With r²SCAN+D3(BJ)-ATM, we obtain for ordered GaSb0.25As0.75 in Cm a ΔH_mix relative to GaAs (P63mc) and GaSb (P63mc) of 29.73 meV/atom.